Task: estimate the AM05 result for L10 NiFe (remark: doubtful: it includes the strain energy of another functional's geometry).
Answer: E<sub>form</sub> -0.06 eV per atom

Q: What does LDA give for ZnCdTiSnO6 (R3) (remark: doubtful: it includes the strain energy of another functional's geometry)?
A: The E<sub>form</sub> is -2.18 eV per atom.

Task: estimate the PBEsol result for WMoO6 (Pmma).
Answer: E<sub>form</sub> -2.10 eV per atom

Task: estimate the LDA result for trigonal Ga<sub>3</sub>PAsSb (No. 156) (remark: doubtful: it includes the strain energy of another functional's geometry).
Answer: E<sub>form</sub> -0.21 eV per atom